When Rb2MoO3(SeO3) in Pnma is calculated with r2SCAN, the principal EFG component Vzz at the Mo site is 9.04 ×10²¹ V/m², the EFG asymmetry (Mo) is 0.72, the magnitude of CQ(Mo) is 4.81 MHz, the position of the highest-frequency peak in the molybdenum NQR spectrum is 1.33 MHz, the principal EFG component Vzz at the Se site is -34.6 ×10²¹ V/m² and the EFG asymmetry (Se) is 0.24.
We ran r2SCAN on Ti4IrC2 in Cmcm and found that its avg. Bader charge (Ti) is 1.54 e, its avg. Bader charge (Ir) is -2.17 e and its avg. Bader charge (C) is -1.99 e.